crystal, system, method, remark, switching barrier [meV per formula unit]
"polar orthorhombic (Pca21) HfO2 with Ca on 3.12% of the cation sites, compensating vacancies on 1.56% of the O sites and uncompensated vacancies on 1.56% of the O sites", "stress-free, one quasi-random Hf31CaO62 cell, lowest unconstrained path found for polarization reversal in 32 formula units", r2SCAN+rVV10, not checked against measurements; a path that begins at a vacancy wasn't tried, 55.8